First-principles data

acetylacetone (enol) adsorbed on bare amorphous HfO2, coverage 0.84 per nm², reacted: split into C5H7O2 (on Hf) and H (on O), 1 O-H bond opened | r²SCAN+rVV10 (remark: not checked against measurements; one small patch, and a learned potential made the glass; other products may be lower) | reaction energy for chemisorption from the gas, with reaction at the surface (negative = exothermic): -2.79 eV
Zr(NMe2)4 adsorbed on hydroxylated bixbyite In2O3(111), with 3.4 bridging OH per nm², coverage 0.56 per nm², reacted: ZrC8H25N4 (with H from the surface, on In and O) | r²SCAN+rVV10 (remark: not checked against measurements; other products may be lower) | reaction energy for chemisorption from the gas, with reaction at the surface (negative = exothermic): -2.89 eV